GGA-PBEsol run on hexagonal PdCu3 (P63/mmc, hexagonal), N_i^{0} defect, 24-atom cell finished: DOS near EF (about ±0.4 eV) = 0.346 states/eV per atom
GGA-PBEsol run on hexagonal MgCdZnSe3 (P63mc, hexagonal) finished: atomic volume = 26 Å3/atom
HSE run on Mn2AlO6, (10-10)-oriented film, about 8 Å thick (on the ordered crystal's own axes), with Cr for the outermost Mn (remark: doubtful) finished: magnetic moment = 0.2 μ_B/atom
LDA run on Ta5Se2 (I4/mmm) (remark: doubtful: it includes the strain energy of another functional's geometry) finished: formation energy = -0.4 eV/atom